CaNaO4V in Cmcm, Zr_V center, 1 in 4 by LDA (remark: doubtful) → net spin moment of the cell 0.000 μB, largest spin moment on one atom 0.000 μB
MgRh4Se8 (001) in F-43m, 5.2 Å film by r²SCAN+SOC → calculated band gap 0.00 eV
AuO in P21/c, (110) surface, 14.0 Å film by WC (remark: doubtful: it includes the strain energy of another functional's geometry) → surface energy 1.26 J/m2
NbNi4 (001) in Imma, 12.2 Å film by PBEsol → work function 4.90 eV
BaLa5Sb6 in C2/m by HSE06 → density of states within about 0.4 eV of the Fermi level 0.451 states/eV per atom
NiRh4Zn in C2/m by MS-B86bl → density of states within about 0.2 eV of the Fermi level 1.329 states/eV per atom
AuIn2 in P31m by r2SCAN → density of states within about 0.4 eV of the Fermi level 0.405 states/eV per atom
vacancy-ordered double perovskite Br6K2Os, H_i^0 center, 36-atom cell by PBEsol (remark: doubtful: the cell isn't fully relaxed) → density of states within about 0.4 eV of the Fermi level 0.443 states/eV per atom, spin polarisation near the Fermi level -62.29 %, net spin moment of the cell 9 μB, largest spin moment on one atom 1.457 μB
Al6As5Sb in Pmm2, Al_Sb^0 center, 72-atom cell, from the pure elements by TM (remark: doubtful: it includes the strain energy of another functional's geometry) → defect formation energy 2.59 eV
HfN4NbZr2 (110) in P4/mmm, 4.5 Å film by r2SCAN → work function 2.83 eV
ScRh4Ga3 in R-3m, neutral Sc-on-Rh antisite (14-fold site), 32-atom cell, from the pure elements by PET-MAD-S 1.6 (machine-learned potential) → defect formation energy 0.58 eV
HfVS2Se2, Te substituting for Se (next to 2 Hf and 1 V) in a sheet, 1 in 12 by PBEsol → density of states within about 0.4 eV of the Fermi level 0.507 states/eV per atom, spin polarisation near the Fermi level 59.58 %, net spin moment of the cell 6.456 μB, largest spin moment on one atom 1.073 μB